Mg$_3$Y$_3$IrSi$_2$ in #189 / optB86b-vdW / E$_f$: -0.68 eV atom⁻¹